Within GFN1-xTB (tight binding), Al2AsP [P3m1] (P3m1 order with 17% unlike pairs) is found to have a volume per atom of 21 Å³ per atom. Within DFT (PBE), rhombohedral LaAlO3 (+1.6% uniaxial strain along [1-100]) is found to have a strain energy of 2.409 meV/atom and an axial stress under uniaxial loading (tensile positive) of 4.501 GPa. Within DFT (PBEsol), monoclinic Mg3Zn5S4Se4 [Pm] is found to have a shortest Se–neighbor distance in the first coordination shell of 2.424 Å and a longest Se–neighbour distance in the first coordination sphere of 2.554 Å. orthorhombic Sr2ZrPbO6 [Amm2] was studied in DFT (PBE), where its volume per atom equals 15 Å³ per atom.